Simulation summary

Calculations on CeRbS$_{2}$ (space group No. 166) (uniaxially strained by +2.4% along [1$\bar{1}$00], zero transverse strain) with MACE-MPA-0 (machine-learned potential) yield a lowest optical phonon at the zone centre (negative if imaginary) of 60.57 cm⁻¹.

Calculations on AgPtMg$_{2}$ (space group No. 225) with hybrid DFT (HSE06) yield a calculated band gap of 0.00 eV.